Computed values

According to DFT-r2SCAN, LiMgF3 [#161] has a V/N of 9.9 Å³ per atom.